C8H12Br2N5ORe (P-1, no. 2)
functional: r2SCAN+rVV10 shifted to the HSE06 gap
long-wavelength index of refraction: 1.88
clamped-ion dielectric permittivity ε(∞): 3.53
589 nm refractive index: 1.95
zero-frequency electronic birefringence Δn(0): 0.175
birefringence at 589 nm: 0.218
constringence: 16